Calculated properties

formula & symmetry & theory & remark & result \\
\hline
YIn$_{2}$BiSeS$_{3}$ & Pm, monoclinic & DFT-PBEsol & - & bulk modulus B$_{0}$ 42 GPa \\
rubidium gold bromide Rb$_{2}$AuBr & Fm-3m, cubic & DFT-PBEsol & - & hole eff. mass (directional harmonic avg.) 0.907 m_e; G$_{Hill}$ 9.77 GPa; VRH-averaged elastic modulus E 24.36 GPa; single-crystal elastic constant C11 31.73 GPa; single-crystal elastic constant C12 8.19 GPa \\
GaAl$_{3}$P$_{2}$Sb$_{2}$ & P-4m2, tetragonal & DFT-PBEsol & doubtful & relative permittivity ε$_{r}$ (electronic contribution, averaged over directions) 11.39; long-wavelength index of refraction (isotropic average) 3.376 \\
Zr-Co-Cu compound Zr$_{5}$Co$_{4}$Cu & P4/mmm, tetragonal & DFT-r2SCAN & - & density 7.800 g cm⁻³; average distance from each atom to its closest neighbor 2.743 Å; a-axis length 3.194 Å; lattice parameter c 15.76 Å; mean distance between the Zr site and its first-shell neighbors 2.839 Å \\